First-principles data

Q: What does DFT-r2SCAN give for MgNi2Al in Fm-3m?
A: The volume per atom is 12.5 Å^3/atom.

Task: estimate the DFT-HSE06 result for Cu substituting for Mg (12-fold site) in Mg2Si in Pnma (1 in 16).
Answer: near-Fermi-level density of states (DOS, window half-width ≈ 0.4 eV) 0.189 states/eV per atom

Q: What does DFT-PBEsol give for L21 ScNi2Al?
A: The near-Fermi-level density of states (DOS, window half-width ≈ 0.2 eV) is 0.575 states/eV per atom and the Fermi-surface average of vF is 4.953 10⁵ m/s.

Task: estimate the DFT-PBEsol result for BaFeCoP2 (barium iron cobalt phosphide) in I-4m2, No. 119.
Answer: near-Fermi-level density of states (DOS, window half-width ≈ 0.2 eV) 0.445 states/eV per atom, shear modulus (VRH average) 68.05 GPa, modulus of elasticity (Hill average) 167.1 GPa, elastic modulus C11 217.3 GPa, elastic modulus C12 63.81 GPa and elastic modulus C13 60.34 GPa

Task: estimate the DFT-HSE06 result for a neutral Y vacancy in LaYRu2Zn in Imm2 (30-atom cell).
Answer: near-Fermi-level density of states (DOS, window half-width ≈ 0.4 eV) 0.470 states/eV per atom

Task: estimate the DFT-r2SCAN result for nickel-site silver (Ag_Ni) in Hf2NiAsP in P63/mmc, No. 194 (1 of 6 replaced) (remark: doubtful).
Answer: substitutional energy 3.16 eV

Q: What does TPSSh give for Co substituting for Cu in spinel GeCu2O4 in I41/amd (1 in 8) (remark: not the ground state)?
A: The total magnetic moment per cell is 10 μB and the largest local magnetic moment (spin contribution) is 2.654 μB.

Q: What does DFT-HSE06 give for V substituting for Hf in HfAsP in P4/nmm (1 in 8)?
A: The substitutional energy is 1.77 eV.

Task: estimate the DFT-PBEsol result for intermetallic Ag2In2Sn(101) in P4/mbm, No. 127 (9.1 Å slab) (remark: doubtful).
Answer: near-Fermi-level density of states (DOS, window half-width ≈ 0.2 eV) 0.424 states/eV per atom

Task: estimate the optPBE-vdW result for ordered Cd0.6Zn0.4S0.4Se0.6(11-20) in R3m, No. 160 (6.1 Å slab) (remark: doubtful: it includes the strain energy of another functional's geometry).
Answer: surface energy σ 0.43 J m-2

Task: estimate the DFT-PBEsol result for intermetallic Ti2Co7(001) in Fmmm, No. 69 (17.4 Å slab).
Answer: magnetic moment 0.83 μB/atom

Task: estimate the DFT-r2SCAN result for oxygen-site nitrogen (N_O) (next to 1 Ga and 1 Nb) in Ba2GaNbO6 (barium gallium niobium oxide) in P4/mmm, No. 123 (1 of 24 replaced).
Answer: lattice parameter along the a axis 4.036 angstrom, lattice parameter c 8.186 angstrom, doped-site bond distance d_avg, averaged over the 2 nearest neighbours 2.009 angstrom and volume change per atom 0.396 %

Q: What does DFT-HSE06 give for intermetallic Ag2Cu(110) in Fmmm, No. 69 (7.6 Å slab)?
A: The near-Fermi-level density of states (DOS, window half-width ≈ 0.2 eV) is 0.257 states/eV per atom.

Task: estimate the DFT-r2SCAN result for germanium-site zinc (Zn_Ge) in Y5Ge3C in P63/mcm, No. 193 (1 of 12 replaced).
Answer: near-Fermi-level density of states (DOS, window half-width ≈ 0.4 eV) 0.417 states/eV per atom

Q: What does rVV10 give for a neutral platinum monovacancy (V_Pt) (site 2 of 2) in Zr2Pt3Se10 (zirconium platinum selenide) in P-3m1, No. 164 (45 atoms/cell)?
A: The near-Fermi-level density of states (DOS, window half-width ≈ 0.4 eV) is 0.278 states/eV per atom.

Q: What does DFT (LDA) give for intermetallic HfNbMn2(110) in P4/mmm, No. 123 (6.5 Å slab)?
A: The magnetic moment is 0.52 μB/atom.